r2SCAN gives LiAuH₂S₂ (Pm) a mean electron mass of 0.29 m_e.
HISS gives Sr2AsI (R-3m) a mean electron mass of 0.40 m_e.
PBEsol+U predicts that HgGaF5 (Immm) (remark: doubtful: the result may have an error that comes from the set-up or the analysis) has a mean electron mass of 0.60 m_e.
r2SCAN gives Cu₂AlBSe₄ (I-4) a mean electron mass of 0.16 m_e.